Crystal	Symmetry	Case	Theory	Remark	Result	expt.
(0 0 1)-oriented bct tin surface	I4/mmm	6.7 Å film	HSE	doubtful	work function 4.01 eV	Sn (β (white), I41/amd): work function = 4.42 eV (photoelectric)
Ag7Al	P-1	neutral Ag interstitial, 24-atom cell, Ag-rich	LDA	doubtful: it includes the strain energy of another functional's geometry	formation energy 1.45 eV	-
AuCoF₆	P-1	isolated sheet, 2 layers	r2SCAN+rVV10	-	nearest-neighbor distance averaged over all atoms 1.867 Å; separation of the outermost nuclei along the surface normal 7.162 Å; mean layer spacing 4.021 Å	-
Ga₆NP₄As	R3	-	HSE	-	E_f -0.41 eV atom⁻¹	-
(1 1 0)-oriented PdAuSn surface	I4mm	10.0 Å film	r²SCAN	-	work function 4.63 eV	-
TiSn₃S₆Se₂	C2	Te_Se, 1 in 4	AM05	doubtful: it includes the strain energy of another functional's geometry	ΔE_sub 0.58 eV	-
FeCo₄Pd₃Pt₂	Pmmm	-	PET-OMat-S (machine-learned potential)	-	aggregate shear-wave velocity VS 2.620 km/s; Debye temperature from elastic constants 363.9 K	-
Sc₂AgGa	Fm-3m	-	r²SCAN	-	density of states within about 0.4 eV of the Fermi energy 0.697 states/eV per atom	-
SrGaP	Pnma	Cl_P, 1 in 8	r²SCAN	doubtful: the result may have an error that comes from the set-up or the analysis	average of the 2 shortest interatomic distances from the doping site 2.784 Å	-
BaSn2F5I	Pmma	neutral F vacancy (site 2 of 3), 36-atom cell, from the pure elements	HSE	doubtful: it includes the strain energy of another functional's geometry	formation energy 5.13 eV	-
RhNi₅In₃Sn₃	Pmm2	Sb_Sn (next to 3 In, 4 Ni and 2 Rh), 1 in 6	r2SCAN+rVV10	-	density of states within about 0.4 eV of the Fermi energy 0.487 states/eV per atom	-
Ag3SeF2	Immm	(010) surface, 10.3 Å film	HSE	-	work function 5.53 eV	-
LiSO₃F (lithium fluorosulfonate)	C2/m	Ni_Li, 1 in 8	r2SCAN+rVV10	-	length of lattice vector a 8.634 Å; lattice parameter b 7.486 Å; unit-cell parameter c 4.643 Å; average of the 4 shortest interatomic distances from the doping site 2.033 Å; change in cell volume per atom 2.446 %	-
Ta5RhPt4	P4/mmm	(101) surface, 11.1 Å film	r2SCAN+SOC	doubtful: it includes the strain energy of another functional's geometry	surface formation energy 2.90 J m-2	-
(0 0 1)-oriented Sc₂NiAl₄Ge₂ surface	I4/mmm	9.3 Å film	HSE	-	calculated band-gap energy 0.00 eV	-
RuAl₃	P4₂/mnm	-	LDA	doubtful: the gap is so narrow that the bands may be crossed or inverted	calculated band-gap energy 0.14 eV	-